Calculated properties

two-atom system of uncharged F and Te in free space, lowest unrestricted SCF solution located | scalar-relativistic r²SCAN | ⟨S²⟩ at 1.1 Å: 0.76 | ⟨S²⟩ at 1.2 Å: 0.76 | ⟨S²⟩ at 1.3 Å: 0.76 | ⟨S²⟩ at 1.4 Å: 0.76 | ⟨S²⟩ at 1.5 Å: 0.76 | ⟨S²⟩ at 1.6 Å: 0.76
isolated system of two neutral aluminum atoms, lowest unrestricted SCF solution located | scalar-relativistic r²SCAN | ⟨S²⟩ at 0.1 Å: 2.00 | ⟨S²⟩ at 0.125 Å: 2.00 | ⟨S²⟩ at 0.15 Å: 2.00 | ⟨S²⟩ at 0.2 Å: 0.00 | ⟨S²⟩ at 0.25 Å: 0.00 | ⟨S²⟩ at 0.3 Å: 0.00
two-atom system of uncharged C and Os in free space, lowest unrestricted SCF solution located | scalar-relativistic r²SCAN | ⟨S²⟩ at 0.5 Å: 0.00 | ⟨S²⟩ at 0.6 Å: 0.00 | ⟨S²⟩ at 0.7 Å: 0.21 | ⟨S²⟩ at 0.8 Å: 0.58 | ⟨S²⟩ at 0.9 Å: 0.00 | ⟨S²⟩ at 1 Å: 0.00
two-atom system of uncharged He and Ir in free space, lowest unrestricted SCF solution located | scalar-relativistic r²SCAN | ⟨S²⟩ at 0.1 Å: 0.75 | ⟨S²⟩ at 0.125 Å: 0.75 | ⟨S²⟩ at 0.15 Å: 0.75 | ⟨S²⟩ at 0.2 Å: 0.75 | ⟨S²⟩ at 0.25 Å: 0.75 | ⟨S²⟩ at 0.3 Å: 0.75
two-atom system of uncharged N and O in free space, lowest unrestricted SCF solution located | scalar-relativistic r²SCAN | ⟨S²⟩ at 0.25 Å: 3.75 | ⟨S²⟩ at 0.3 Å: 3.75 | ⟨S²⟩ at 0.35 Å: 0.75 | ⟨S²⟩ at 0.4 Å: 0.75 | ⟨S²⟩ at 0.45 Å: 0.75 | ⟨S²⟩ at 0.5 Å: 0.75
two-atom system of uncharged Sr and Ba in free space, lowest unrestricted SCF solution located | scalar-relativistic r²SCAN | ⟨S²⟩ at 0.35 Å: 2.01 | ⟨S²⟩ at 0.4 Å: 2.01 | ⟨S²⟩ at 0.45 Å: 2.01 | ⟨S²⟩ at 0.5 Å: 2.01 | ⟨S²⟩ at 0.6 Å: 1.08 | ⟨S²⟩ at 0.7 Å: 2.01
an isolated pair of neutral Mn and Au atoms, lowest electronic state found, spin-unrestricted | scalar-relativistic r²SCAN | ⟨S²⟩ at 1.3 Å: 6.01 | ⟨S²⟩ at 1.4 Å: 6.02 | ⟨S²⟩ at 1.5 Å: 6.02 | ⟨S²⟩ at 1.6 Å: 12.02 | ⟨S²⟩ at 1.8 Å: 12.03 | ⟨S²⟩ at 2 Å: 12.02
two-atom system of uncharged Y and Bi in free space, lowest unrestricted SCF solution located | scalar-relativistic r²SCAN | ⟨S²⟩ at 1.4 Å: 2.01 | ⟨S²⟩ at 1.5 Å: 2.01 | ⟨S²⟩ at 1.6 Å: 2.01 | ⟨S²⟩ at 1.8 Å: 0.66 | ⟨S²⟩ at 2 Å: 0.56 | ⟨S²⟩ at 2.2 Å: 0.05
two-atom system of uncharged Ar and Cd in free space, lowest unrestricted SCF solution located | scalar-relativistic r²SCAN (remark: the basis may hold a barely bound electron too tightly) | ⟨S²⟩ at 0.45 Å: 1.00
an isolated pair of neutral W and Au atoms, lowest electronic state found, spin-unrestricted | scalar-relativistic r²SCAN | ⟨S²⟩ at 1 Å: 8.76 | ⟨S²⟩ at 1.1 Å: 8.76 | ⟨S²⟩ at 1.2 Å: 8.76 | ⟨S²⟩ at 1.3 Å: 8.76 | ⟨S²⟩ at 1.4 Å: 8.76 | ⟨S²⟩ at 1.5 Å: 8.77
two-atom system of uncharged Ti and V in free space, lowest unrestricted SCF solution located | scalar-relativistic r²SCAN | ⟨S²⟩ at 1.1 Å: 0.75 | ⟨S²⟩ at 1.2 Å: 0.75 | ⟨S²⟩ at 1.3 Å: 0.75 | ⟨S²⟩ at 1.4 Å: 1.76 | ⟨S²⟩ at 1.5 Å: 3.76 | ⟨S²⟩ at 1.6 Å: 3.77
two-atom system of uncharged Fe and Sb in free space, lowest unrestricted SCF solution located | scalar-relativistic r²SCAN | ⟨S²⟩ at 0.3 Å: 0.75 | ⟨S²⟩ at 0.35 Å: 3.77 | ⟨S²⟩ at 0.4 Å: 0.83 | ⟨S²⟩ at 0.45 Å: 3.76 | ⟨S²⟩ at 0.5 Å: 3.76 | ⟨S²⟩ at 0.6 Å: 3.76
an isolated pair of neutral Xe and Lu atoms, lowest electronic state found, spin-unrestricted | scalar-relativistic r²SCAN | ⟨S²⟩ at 0.9 Å: 0.75 | ⟨S²⟩ at 1 Å: 0.75 | ⟨S²⟩ at 1.1 Å: 0.77 | ⟨S²⟩ at 1.2 Å: 0.77 | ⟨S²⟩ at 1.3 Å: 0.79 | ⟨S²⟩ at 1.4 Å: 3.76
two-atom system of uncharged Ag and W in free space, lowest unrestricted SCF solution located | scalar-relativistic r²SCAN | ⟨S²⟩ at 0.4 Å: 1.78 | ⟨S²⟩ at 0.45 Å: 3.76 | ⟨S²⟩ at 0.5 Å: 3.76 | ⟨S²⟩ at 0.6 Å: 8.76 | ⟨S²⟩ at 0.7 Å: 4.08 | ⟨S²⟩ at 0.8 Å: 3.78
two-atom system of uncharged Hg and Bi in free space, lowest unrestricted SCF solution located | scalar-relativistic r²SCAN | ⟨S²⟩ at 1 Å: 0.75 | ⟨S²⟩ at 1.1 Å: 0.75 | ⟨S²⟩ at 1.2 Å: 0.75 | ⟨S²⟩ at 1.3 Å: 0.76 | ⟨S²⟩ at 1.4 Å: 0.75 | ⟨S²⟩ at 1.5 Å: 0.75
isolated system of two neutral sulfur atoms, lowest unrestricted SCF solution located | scalar-relativistic r²SCAN | ⟨S²⟩ at 0.45 Å: 1.00 | ⟨S²⟩ at 0.5 Å: 1.00 | ⟨S²⟩ at 0.6 Å: 1.00 | ⟨S²⟩ at 0.7 Å: 1.00 | ⟨S²⟩ at 0.8 Å: 2.02 | ⟨S²⟩ at 0.9 Å: 2.01
two-atom system of uncharged As and Au in free space, lowest unrestricted SCF solution located | scalar-relativistic r²SCAN | ⟨S²⟩ at 1.4 Å: 2.01 | ⟨S²⟩ at 1.5 Å: 2.01 | ⟨S²⟩ at 1.6 Å: 2.01 | ⟨S²⟩ at 1.8 Å: 2.01 | ⟨S²⟩ at 2 Å: 2.01 | ⟨S²⟩ at 2.2 Å: 2.01
two-atom system of uncharged O and Ru in free space, lowest unrestricted SCF solution located | scalar-relativistic r²SCAN | ⟨S²⟩ at 1 Å: 0.00 | ⟨S²⟩ at 1.1 Å: 0.00 | ⟨S²⟩ at 1.2 Å: 0.00 | ⟨S²⟩ at 1.3 Å: 2.00 | ⟨S²⟩ at 1.4 Å: 2.00 | ⟨S²⟩ at 1.5 Å: 6.01
two-atom system of uncharged La and Tl in free space, lowest unrestricted SCF solution located | scalar-relativistic r²SCAN | ⟨S²⟩ at 2.6 Å: 6.01 | ⟨S²⟩ at 2.8 Å: 6.01
two-atom system of uncharged Al and Se in free space, lowest unrestricted SCF solution located | scalar-relativistic r²SCAN | ⟨S²⟩ at 0.2 Å: 3.75 | ⟨S²⟩ at 0.25 Å: 3.76 | ⟨S²⟩ at 0.3 Å: 3.75 | ⟨S²⟩ at 0.35 Å: 3.75 | ⟨S²⟩ at 0.4 Å: 0.79 | ⟨S²⟩ at 0.45 Å: 0.76
two-atom system of uncharged Kr and I in free space, lowest unrestricted SCF solution located | scalar-relativistic r²SCAN | ⟨S²⟩ at 0.3 Å: 3.77 | ⟨S²⟩ at 0.35 Å: 0.76 | ⟨S²⟩ at 0.4 Å: 0.75 | ⟨S²⟩ at 0.45 Å: 3.75 | ⟨S²⟩ at 0.5 Å: 15.75 | ⟨S²⟩ at 0.6 Å: 3.84
two-atom system of uncharged C and Mo in free space, lowest unrestricted SCF solution located | scalar-relativistic r²SCAN | ⟨S²⟩ at 0.9 Å: 2.37 | ⟨S²⟩ at 1 Å: 2.12 | ⟨S²⟩ at 1.1 Å: 2.07 | ⟨S²⟩ at 1.2 Å: 2.07 | ⟨S²⟩ at 1.3 Å: 2.10 | ⟨S²⟩ at 1.4 Å: 2.15
two-atom system of uncharged P and S in free space, lowest unrestricted SCF solution located | scalar-relativistic r²SCAN | ⟨S²⟩ at 1.5 Å: 0.76 | ⟨S²⟩ at 1.6 Å: 0.76 | ⟨S²⟩ at 1.8 Å: 0.76
an isolated pair of neutral He atoms, lowest electronic state found, spin-unrestricted | scalar-relativistic r²SCAN | ⟨S²⟩ at 0.6 Å: 0.00 | ⟨S²⟩ at 0.7 Å: 0.00 | ⟨S²⟩ at 0.8 Å: 0.00 | ⟨S²⟩ at 0.9 Å: 0.00 | ⟨S²⟩ at 1 Å: 0.00 | ⟨S²⟩ at 1.1 Å: 0.00
isolated system of two neutral boron atoms, lowest unrestricted SCF solution located | scalar-relativistic r²SCAN | ⟨S²⟩ at 0.25 Å: 0.00 | ⟨S²⟩ at 0.3 Å: 0.00 | ⟨S²⟩ at 0.35 Å: 0.00 | ⟨S²⟩ at 0.4 Å: 0.00 | ⟨S²⟩ at 0.45 Å: 0.00 | ⟨S²⟩ at 0.5 Å: 0.00
two-atom system of uncharged Y and Cd in free space, lowest unrestricted SCF solution located | scalar-relativistic r²SCAN | ⟨S²⟩ at 0.7 Å: 3.77 | ⟨S²⟩ at 0.8 Å: 3.78 | ⟨S²⟩ at 0.9 Å: 3.78 | ⟨S²⟩ at 1 Å: 3.78 | ⟨S²⟩ at 1.1 Å: 3.77 | ⟨S²⟩ at 1.2 Å: 3.77
two-atom system of uncharged Be and Ne in free space, lowest unrestricted SCF solution located | scalar-relativistic r²SCAN | ⟨S²⟩ at 0.05 Å: 2.01 | ⟨S²⟩ at 0.07 Å: 0.00 | ⟨S²⟩ at 0.1 Å: 0.00 | ⟨S²⟩ at 0.125 Å: 0.00 | ⟨S²⟩ at 0.15 Å: 0.00 | ⟨S²⟩ at 0.2 Å: 2.00
an isolated pair of neutral Ru and Ag atoms, lowest electronic state found, spin-unrestricted | scalar-relativistic r²SCAN | ⟨S²⟩ at 0.35 Å: 8.76 | ⟨S²⟩ at 0.4 Å: 3.77 | ⟨S²⟩ at 0.45 Å: 3.78 | ⟨S²⟩ at 0.5 Å: 2.38 | ⟨S²⟩ at 0.6 Å: 1.02 | ⟨S²⟩ at 0.7 Å: 3.76
two-atom system of uncharged Cl and Ca in free space, lowest unrestricted SCF solution located | scalar-relativistic r²SCAN | ⟨S²⟩ at 0.45 Å: 0.76 | ⟨S²⟩ at 0.5 Å: 1.06 | ⟨S²⟩ at 0.6 Å: 3.76 | ⟨S²⟩ at 0.7 Å: 2.05 | ⟨S²⟩ at 0.8 Å: 3.75 | ⟨S²⟩ at 0.9 Å: 3.75
two-atom system of uncharged Al and Nb in free space, lowest unrestricted SCF solution located | scalar-relativistic r²SCAN | ⟨S²⟩ at 1.8 Å: 2.05 | ⟨S²⟩ at 2 Å: 12.01 | ⟨S²⟩ at 2.2 Å: 12.01 | ⟨S²⟩ at 2.4 Å: 12.01
two-atom system of uncharged Ta and Ir in free space, lowest unrestricted SCF solution located | scalar-relativistic r²SCAN | ⟨S²⟩ at 0.45 Å: 2.01 | ⟨S²⟩ at 0.5 Å: 0.00 | ⟨S²⟩ at 0.6 Å: 2.07 | ⟨S²⟩ at 0.7 Å: 6.00 | ⟨S²⟩ at 0.8 Å: 2.59 | ⟨S²⟩ at 0.9 Å: 2.26
two-atom system of uncharged Br and La in free space, lowest unrestricted SCF solution located | scalar-relativistic r²SCAN | ⟨S²⟩ at 2.2 Å: 2.00 | ⟨S²⟩ at 2.4 Å: 2.00